amorphous InGaZnO4, O atom (bonded to 1 In and 3 Zn; 3.33 Å from the defect) at an O vacancy (charge 0; the missing O was bonded to 1 In and 3 Zn; nearest metals Zn at 1.6 Å, In at 1.7 Å, Zn at 1.8 Å, Zn at 2.8 Å and Zn at 3.3 Å) by r²SCAN (remark: such values missed their lab check; a learned potential made the glass; includes a lasting rearrangement of the glass; the sign means little, as η is near 1) -> quadrupole coupling C_Q of ¹⁷O -2.37 MHz, field-gradient asymmetry η 0.98
amorphous indium gallium zinc oxide with an atomic ratio of In:Ga:Zn = 1:2:1, O atom (bonded to 2 In and 1 Ga at 1.93 to 2.21 Å), defect-free, quenched sample 1 by LAK on r2SCAN geometries (remark: such values missed their lab check; a learned potential made the glass; the sign means little, as η is near 1) -> quadrupole coupling C_Q of ¹⁷O -3.12 MHz